{"compound": "splitting of the Si–N linkage of Si(OSiH3)2(NH2)-NHSiH3 (a molecular model of silicon oxynitride) by the H2F3⁻ anion in aqueous media", "system": "3 further explicit waters, etchant at 1 mol/L, associative path", "method": "ωB97M-V/SMD//B3LYP-D4", "remark": "this method missed its lab check", "ΔG_TS4 relative to the sum of the isolated reactants (Si-N scission, T = 25 °C) [kJ/mol]": -43.5, "Gibbs free energy change from the separated reactants to the product complex at 25 °C [kJ/mol]": -107.3}
{"compound": "NH3-promoted Si–N hydrolysis of the silicon nitride model cluster Si(NH2)F2-NHSiH3 in water", "system": "3 further explicit waters, etchant at 1 mol/L, associative path", "method": "r2SCAN-D4/SMD//B3LYP-D4", "remark": "this method missed its lab check; in ωB97M-V/SMD it lies below a neighboring minimum, so is no barrier from that side", "ΔG_TS4 relative to the sum of the isolated reactants (H transfer, T = 25 °C) [kJ/mol]": -17.4, "ΔG(TS5) vs. separated reactants (H transfer, 25 °C) [kJ/mol]": -22.7}